Computed values

compound	space group	system	experiment	method	remark	surface energy γ [J m⁻²]
TiWRh₂(1 1 0) slab	P4/mmm	slab thickness = 7.9 Å	-	GGA-PBEsol	-	2.84
In₃AlGaP₅(0 1 0) slab	Cm	slab thickness = 8.1 Å	-	AM05	doubtful: it includes the strain energy of another functional's geometry	0.70
trigonal Te(0001) slab	P3₁21	slab thickness = 11.9 Å	-	r²SCAN	-	0.50
Li2Mg	Cmcm	(100) surface, 9.8 Å film	-	BLYP	-	0.47
InP(1 1 0) slab	-	slab thickness = 10.5 Å	surface energy 0.86 J/m² ((110) face, fracture surface energy)	GGA-PBE	-	0.59
delta-TaNi₃(1 0 0) slab	-	slab thickness = 6.4 Å	-	SevenNet-0 (machine-learned potential)	-	1.83
L10 PdPt	P4/mmm	(101) surface, 11.4 Å film	-	PET-MAD-S 1.6 (machine-learned potential)	-	1.64
PtNiAl₂(1 0 0) slab	Pmn2₁	slab thickness = 8.3 Å	-	PET-OMat-S (machine-learned potential)	-	1.57
Mg₂ZnO₃(0 1 0) slab	Immm	slab thickness = 8.6 Å	-	r2SCAN+rVV10	-	1.19
ZrCuSi₂(1 0 0) slab	P4/nmm	slab thickness = 7.3 Å	-	AM05	doubtful: it includes the strain energy of another functional's geometry	2.24
FeB(0 0 1) slab	Cmcm	slab thickness = 4.4 Å	-	GGA-PBE	doubtful: it includes the strain energy of another functional's geometry	3.04
FeMn(1 0 1) slab	P4/mmm	slab thickness = 15.8 Å	-	PET-OMat-S (machine-learned potential)	-	2.51